Computed values

InGaZnO4 (amorphous), Zn atom (bonded to 5 O; to 4 O without the defect; 3.76 Å from the defect) at an O vacancy holding one H (charge +1; as H on metal; the missing O was bonded to 1 In, 1 Ga and 1 Zn; nearest metals In at 1.9 Å, Ga at 2.3 Å, Zn at 2.4 Å, In at 2.8 Å and In at 3.4 Å) | LAK on r²SCAN geometries (remark: such values missed their lab check; a learned potential made the glass) | ⁶⁷Zn quadrupolar coupling constant C_Q: 37.1 MHz
GaAl7N8 (space group Cm), Fe on Al's site, an ordered alloy, on the 2a site with 4 N neighbours at a mean 1.90 Å | r²SCAN with HSE06 band edges (remark: this method missed its lab check) | lower limit of the stable charge states: -1 e
aqueous cleavage of the Si-N bond of Si(NHSiH3)2F-NHSiH3 (a cluster model of silicon nitride) by H2O2 (keeping its O-O bond), explicit solvation by 3 further H2O, 1 mol dm⁻³ etchant, by an associative mechanism | r²SCAN-D4/SMD//B3LYP-D4 (remark: this method missed its lab check; in ωB97M-V/SMD it lies below a neighboring minimum, so is no barrier from that side) | G_rel of the Si–O bond-forming, H-transfer transition state TS1 (25 °C, zero at separated reactants): 42.4 kJ/mol | Gibbs free energy of the second transition state (H transfer) relative to the separated reactants at 25 °C: 44.0 kJ/mol
NiCl2 in its bulk form (space group R-3m), etch reaction NiCl2(s) + NH3(g) → NiCl(NH2)(g) + HCl(g) | rev-vdW-DF2//r²SCAN+rVV10 (remark: only r2SCAN+rVV10 has a lab check's verdict) | overall reaction energy, normalised to the number of atoms removed: 2.92 eV
amorphous Ga-Zn oxide (Ga:Zn = 1:5), Ga atom (neighbours O at 1.84, 1.85 and 1.87 Å; nearest metal Zn at 2.67 Å; 2.77 Å from the defect) with the most spin in its sphere at an O vacancy holding one H (charge 0; as H on metal; the missing O was bonded to 1 Ga and 2 Zn; nearest metals Zn at 1.8 Å, Zn at 2.1 Å, Zn at 2.7 Å, Zn at 2.8 Å and Ga at 2.8 Å) | LAK on r²SCAN geometries (remark: a learned potential made the glass; the structure isn't a minimum in HSE06; this form is never the stable one in HSE06) | atomic s spin population ρs in the PAW sphere: 0.055 electrons | atomic p spin population (PAW sphere): 0.068 electrons | d-orbital spin population in the atom's PAW sphere: 0.021 electrons
gaseous SnH2Cl, name: chlorodihydridotin | ωB97M-V//ωB97X-D3(BJ) (remark: not checked against measurements) | VIE: 8.76 eV | IE_ad: 7.82 eV | vertical electron affinity EA_v: 1.86 eV | adiabatic electron affinity (AEA): 2.54 eV | E(neutral) − E(anion) at the anion's equilibrium geometry: 3.03 eV
bare TiC (100) substrate, surface Ti atom (bonded to 5 C; 0.1 Å below the surface's top heavy atom; one of 13 alike) | r²SCAN on r²SCAN+rVV10 geometries | ground-state partial charge on Ti from Bader analysis: 1.74 e | Bader charge on Ti in the core-hole state, including the charge of the hole: 1.42 e
loss of one Cl atom from adsorbed SiCl4 to the surface, forming SiCl3* and Cl*, on Si-terminated NbSi2(10-12) | RPBE//rev-vdW-DF2 (remark: not checked against measurements) | reaction energy at infinite separation of the adsorbed species: -0.57 eV
an isolated pair of neutral Ca and Rb atoms, lowest electronic state found, head-on collision, by centre-of-mass energy | scalar-relativistic MP2 (remark: not checked against measurements) | minimum internuclear distance at a collision energy of 1000 eV: 0.551 Å
amorphous In-Ga-Zn oxide (In:Ga:Zn = 1:1:4), O atom (bonded to 4 Zn; 3.05 Å from the defect) at an O vacancy (charge +2; the missing O was bonded to 4 Zn; nearest metals Zn at 2.0 Å, Zn at 2.1 Å, Zn at 2.2 Å, Zn at 2.8 Å and Zn at 3.3 Å) | DFT-r2SCAN (remark: not checked against measurements; a learned potential made the glass; without the cell's charged background, about 0.2 eV higher per unit of positive charge; with the core hole its sign may differ) | O 1s XPS binding energy shift (initial-state approximation) referenced to the mean of all O sites in the defect-free film: -0.06 eV | initial-state contribution to the O 1s binding energy shift, referenced to the same atom with no defect present: 0.24 eV
the gas-phase reaction H2O + Si(OH)3(Si(OH)3) → SiH(OH)3 + Si(OH)4, second reactant: a molecular model of an oxygen vacancy, which is an Si-Si bond; surface modeled: silica | CCSD(T)//ωB97X-D3(BJ) (remark: not checked against measurements) | activation enthalpy ΔH‡ at 298 K for the singlet pathway from isolated reactants: 128.8 kJ/mol
interstitial H inside the layer in free-standing monolayer InSe | r²SCAN+rVV10 (remark: one charge is never the lowest in HSE06 (negative U); such values missed their lab check) | (0/+1) level relative to the valence band maximum: 1.47 eV | (0/+1) level's depth below the conduction band minimum: 0.60 eV | ε(+1/0) − E_vac: -4.80 eV | (-1/0) level relative to the valence band maximum: 1.17 eV | (-1/0) level's depth below the conduction band minimum: 0.90 eV | ε(0/-1) − E_vac: -5.10 eV
WSi2 (space group I4/mmm), C11b structure, in shear on (110) along [1-11], other stresses relaxed | DFT-r2SCAN | change in volume when sheared to 21% strain: 2.7 % | change in volume when sheared to 24.5% strain: 3.6 % | change in volume when sheared to 28% strain: 4.5 %
gaseous Mo(NEtMe)4 | PBE0-D3(BJ) | Mo-L bond length (L bound through N): 1.934 Å | q(Mo) of the central atom, IAO: 1.11 e | QTAIM atomic charge q(Mo) at the central atom: 1.90 e
aqueous cleavage of the In-O bond of In(OH)2(H2O)-OGa(OH)2(H2O) (a cluster model of an oxide of In, Ga, Zn or Sn, such as IGZO or ITO) by HF with H3O⁺, microsolvated by 3 additional H2O, c(preassociated etchant) = 1 mol/L, entering ligand first adds to the metal center | r²SCAN-D4/SMD//B3LYP-D4 (remark: this method missed its lab check; includes the metal's uptake of water; the metal may hold too few waters; forms with a further bridge, which can be much lower, were left out) | reactant-complex free energy at 25 °C, referenced to the free reactants: -117.6 kJ/mol | activation free energy from the separated reactants to the first transition state (In–F bond formation) at 25 °C: -87.3 kJ/mol | ΔG of the intermediate vs. separated reactants (bond intact, new ligand other than H2O on the metal, 25 °C): -126.5 kJ/mol | ΔG of TS2 vs. separated reactants (In–O cleavage, 25 °C): -76.4 kJ/mol | ΔG(separated reactants → product complex) at 25 °C: -118.1 kJ/mol
interstitial O at the coincidence interface of Si-terminated CoSi2(111) with two sheets of graphene, most stable interstitial site, one solute atom per 1.10 nm², matched at 3:7 surface cells, rotated by 10.9°, graphene strained by 0.1% and 0.1% | r²SCAN+rVV10 (remark: not checked against measurements; an idealized interface, with no sites tried inside the graphene) | segregation energy referenced to an interstitial site in bulk CoSi2 (negative values favor segregation): -1.47 eV
H-passivated Si0.5Ge0.5(100)-2×1 surface with one H atom per dimer atom, band of the bend of GeH bonded to three Si (mixed with the bend of GeH bonded to Ge and two Si; 2 modes per cell) at the reacting site before the step Si-H* + MoO2Cl2 → Si-MoO2Cl* + HCl, 1.2 nm² surface cell | r²SCAN+rVV10 (remark: not checked against measurements; this method's intensities are noisy on Si and Ge, and weak ones by twofold or more; one random arrangement of the alloy) | per-cell infrared absorption intensity for light polarized normal to the surface: 0.4 km/mol
formation of [Zn(C2H3N3)(H2O)5]²⁺ from [Zn(H2O)6]²⁺ and C2H3N3 in aqueous solution with release of H2O, ligand, in any protonation state: 1,2,3-triazole | ωB97M-V/SMD//B3LYP-D4 with no outer waters (remark: this method missed its lab check; the method's mean absolute error on like measurements is 8.1 log units) | log K for binding at 25 °C: 0.1 | ΔrG° at 25 °C: -0.6 kJ/mol
amorphous oxide with a metal composition of In:Ga:Zn = 4:1:1, O atom (bonded to 3 In and 1 Zn at 2.04 to 2.29 Å), undefected host, quenched structure no. 2 | LAK on r²SCAN geometries (remark: such values missed their lab check; a learned potential made the glass) | ¹⁷O C_Q: 1.36 MHz
a 4-layer stack of BN in Ab Bc Ab Bc stacking, sites lettered from the bottom, anions in capitals | DFT (LDA) (remark: not checked against measurements) | lattice const. (fixed to the 1L value): 2.489 Å | electrostatic potential difference (vacuum above minus vacuum below): 151.6 mV | out-of-plane dipole moment per unit area P_2D (positive upward): 1.342 pC/m
hydroxylated α-Al2O3(0001) surface with 15.3 bridging OH groups per nm², surface O atom (bonded to H and Al, and to Al of the adsorbate; accepting an H bond from O, donating an H bond to O; 0.4 Å above the adsorbate-free surface's top heavy atom) beside intact adsorbed AlMe, 0.73 nm⁻² coverage | HSE06 ΔSCF on r²SCAN+rVV10 geometries (remark: its lab check passed, but had no case like this; at best metastable, as a reacted form is lower; a bond of the surface opens) | O 1s BE (vs. E_vac of the adsorbate-free surface, one-point calibration to experiment): 535.24 eV | oxygen 1s core-electron binding energy shift (ΔCEBE) from the same level in the substrate: 1.09 eV
gaseous SiCl2(OSiMe3), name: dichloro(trimethylsiloxo)silicon | ωB97M-V//ωB97X-D3(BJ) (remark: not checked against measurements) | VIE: 8.50 eV | IE_ad: 6.85 eV | vertical electron affinity EA_v: 1.48 eV | adiabatic electron affinity (AEA): 2.67 eV | E(neutral) − E(anion) at the anion's equilibrium geometry: 3.61 eV
gas-phase dissociative ionization e⁻ + cyclohexene → C6H9 (SMILES [CH]1C=CCCC1) + H⁺ + 2 e⁻ | B2GP-PLYP-D3(BJ)//ωB97X-D3(BJ) (remark: this method's mean absolute error is over its lab check's limit) | thermodynamic threshold energy at 0 K: 17.07 eV
amorphous oxide with a metal composition of In:Ga:Zn = 5:1:3, In atom (bonded to 4 O; to 5 O without the defect; 2.53 Å from the defect) at an O vacancy (charge 0; the missing O was bonded to 4 In; nearest metals In at 1.8 Å, In at 2.2 Å, In at 2.3 Å, In at 2.5 Å and In at 3.7 Å) | DFT-r2SCAN (remark: such values missed their lab check, which had only other elements; a learned potential made the glass) | nuclear quadrupole interaction constant C_Q(¹¹⁵In): 311 MHz | quadrupolar asymmetry parameter ηQ: 0.38